Simulation summary

At the PET-MAD-S 1.6 (machine-learned potential) level, Ag3Cu4 in I4mm shows a formation enthalpy of 0.08 eV atom⁻¹. According to HSE12, a (1 1 0) slab of Cu2GeHgSe2Te2 in Fmm2 (6.0 Å thick layer) (remark: doubtful: it includes the strain energy of another functional's geometry) has a surface energy per unit area of 0.44 J/m^2. According to r2SCANh, Br2Ca3ClP in P4/mmm has a calculated electronic band gap of 2.61 eV. At the DFT-HSE06 level, the point defect Mn_{Ag} in silver indium diselenide (AgInSe2) in R-3m (dopant: Mn, 25%) (remark: doubtful: the moment doesn't fit the electron count, so bands are partly filled on this k-mesh) shows a calculated E_LUMO − E_HOMO of 0.000 eV, a net spin magnetic moment per cell of 5 μB and a max. atomic spin moment ms of 4.689 μB. According to r2SCAN+rVV10, As substituting for Te (6-fold site) in BaYCuTe3 in Cmcm (1 in 18) (remark: doubtful) has a ΔE_sub of 1.45 eV. According to DFT-PBEsol, Ge3S2Se2Sn3Te2 in Cm has an atomic volume of 24.5 Å³ per atom. According to r2SCAN+D3(BJ), Al2Ga6N7P in P3m1 has an electronic density of states near the Fermi level (within about 0.4 eV) of 0.043 states/eV per atom. At the DFT-r2SCAN level, the (10-10) surface of Mg3IrCu2 in P-3m1 (3.8 Å film) shows an E_vac − EF of 3.09 eV. At the DFT-r2SCAN level, the (010) surface of TaNbNi2Al4 in Cm (5.6 Å film) shows an E_vac − EF of 4.36 eV. At the DFT-PBEsol level, La4Se5Sr in I4/mmm shows a formation enthalpy of -2.03 eV atom⁻¹. According to DFT-PBEsol, the (10-10) surface of Pd7Cu4Ga in P-3m1 (11.0 Å film) has a calculated electronic band gap of 0.00 eV. According to DFT-HSE06, AgO8P3 in C2/m has a calculated electronic band gap of 5.08 eV. According to r2SCAN+rVV10, the point defect Al_{Tl} in O6SbSr2Tl in R-3 (substituted fraction x = 1/4) has a calculated width of the largest electronic gap close to EF of 1.878 eV and a calculated E_LUMO − E_HOMO of 1.878 eV. At the DFT-PBEsol level, a (11-20)-oriented slab of Ge2Mg4PdPt (approx. thickness 9 Å, Cd instead of the outermost Mg) shows an electronic density of states near the Fermi level (within about 0.2 eV) of 0.283 states/eV per atom. At the AM05 level, HgMg2Te4Zn in Pm shows a reciprocal of the direction-averaged inverse hole effective mass of 0.261 m_0 and an E_mix (ref. MgHgTe2 and MgZnTe2, both Pmn21) of 1.172 meV/atom. At the DFT-PBEsol level, the point defect Y_{Sc} (next to 1 Ga, 3 Ni, 4 Rh and 6 Sc) in GaNiRh2Sc4 in R-3m (substituted fraction x = 1/16) shows an electronic density of states near the Fermi level (within about 0.4 eV) of 0.614 states/eV per atom. At the DFT-PBEsol level, the (010) surface of Hf2Se3 in P21/m (7.3 Å film) shows an E_vac − EF of 4.58 eV. At the DFT-PBEsol level, the (11-20) surface of CoNi3Cu2 in P3m1 (7.4 Å film) shows a net magnetization of 0.59 μB per atom. According to DFT-r2SCAN, the point defect In_{Cd} in CdSe2Sn in P4/mmm (substituted fraction x = 1/8) has an electronic density of states near the Fermi level (within about 0.4 eV) of 0.191 states/eV per atom. At the PET-OMat-S+D3(BJ) (machine-learned potential) level, the point defect Ti_{Hf} (site 2 of 2) in CaHf4O12Sr3 in Pm (substituted fraction x = 1/8) shows a ΔE_sub of 1.56 eV. According to HSEsol, the (100) surface of AgCo2NiF8 in Cmmm (9.9 Å film) (remark: not the ground state) has a max. atomic spin moment ms of 2.932 μB. At the DFT (LDA) level, a (0 1 0) slab of calcium peroxide (CaO2) in C2/c (3.5 Å thick layer) shows a CBM depth below vacuum of 2.64 eV. At the rVV10 level, the point defect Sb_{Se} (site 1 of 3) in Cl2PdSe6 in P21/c (substituted fraction x = 1/24) shows a net spin magnetic moment per cell of 1 μB and a max. atomic spin moment ms of 0.283 μB. At the optB88-vdW level, the point defect Sn_{Pt}^0 (site 2 of 4) in Pt9SnZr2 in P4/mmm (24 atoms per supercell) shows an electronic density of states near the Fermi level (within about 0.4 eV) of 0.530 states/eV per atom.